RhGaS (Pmn21) by DFT (PBEsol) => formation energy -0.6 eV per atom
YRuRh2C (P4/mmm) by PET-OMat-S (machine-learned potential) => formation energy -0.4 eV per atom
Cu2ZnSnS4 (I-4), -4.5% uniaxial strain along [001], other dimensions held by r2SCAN meta-GGA => calculated smallest direct gap 0.553 eV
BaMgN12 (F222) by r²SCAN+D4+SOC => volume 14 Å³ per atom
Pt3Cd2Cu (P-3m1) by MACE-MPA-0 (machine-learned potential) => shear modulus (Hill average) 44.93 GPa, Young's modulus (Hill average) 123.3 GPa, elastic constant C11 224.0 GPa, elastic constant C12 111.4 GPa, elastic constant C13 132.3 GPa, elastic constant C33 247.5 GPa
AlB3P3As (Pm) by SevenNet-l3i5 (machine-learned potential) => shear modulus (Hill average) 72.34 GPa, Young's modulus (Hill average) 182.3 GPa, Poisson's ratio (Hill average) 0.260, Vickers hardness (empirical estimate) 10.92 GPa, longitudinal speed of sound in a polycrystal 8.131 km/s, transverse speed of sound in a polycrystal 4.631 km/s
CdHgSTe (R3m), -3.6% biaxial strain in (10-10), no Poisson relaxation by DFT (PBEsol) (remark: doubtful: two programs disagree under PBEsol) => energy relative to the unstrained cell 27.44 meV/atom
W2VSi2Ge (Cmmm) by PET-MAD-S 1.6 (machine-learned potential) => lowest optical phonon at the zone centre (negative if imaginary) -138.8 cm⁻¹
Ga3NSb2 (Pmm2) by rev-vdW-DF2 => density of states within about 0.4 eV of the Fermi level 0.221 states/eV per atom
In2Al5As4Bi3 (R3m), +0.8% uniaxial strain along [1-100] by MACE-MPA-0 (machine-learned potential) => energy relative to the unstrained cell 0.248 meV/atom, uniaxial stress, positive in tension 0.346 GPa
Mn2N (P63/mmc), at 2 GPa by HISS => density of states within about 0.2 eV of the Fermi level 0.303 states/eV per atom
WRe2S5Te (P3m1), on the lattice of WTa2S5Te by rVV10 (remark: without LO-TO splitting) => highest zone-center phonon 389 cm⁻¹
LuScB2O6 (R-3), uniaxial strain ε = -1% along [0001] by HSE06+BSE (remark: doubtful) => binding energy of the lowest direct exciton 0.971 eV, energy of the lowest bright exciton 5.634 eV, refractive index at 589 nm with excitons 1.917
Mg3HgZn2S2Se4 (P1) by r2SCAN meta-GGA => volume 24 Å³ per atom
Ga3BNSb3 (Amm2) by PET-OMAD-S (machine-learned potential) (remark: without LO-TO splitting) => highest zone-center phonon 605 cm⁻¹
Nb5Ga (P2/m) by optPBE-vdW => formation energy -0.1 eV per atom